Q: What does PET-OMat-S (machine-learned potential) give for Cd3ZnS3Se (space group Ima2)?
A: The K$_{0}$ is 54 GPa.

Task: estimate the PET-MAD-S 1.6 (machine-learned potential) result for As$_{3}$GaIn$_{2}$ (space group #44).
Answer: K$_{0}$ 57 GPa

Task: estimate the EAM (force field) result for CoNi$_{2}$Pt (space group #10).
Answer: K$_{0}$ 201 GPa

Task: estimate the SevenNet-l3i5 (machine-learned potential) result for Al$_{4}$Ir$_{2}$MnNi (space group #65).
Answer: K$_{0}$ 167 GPa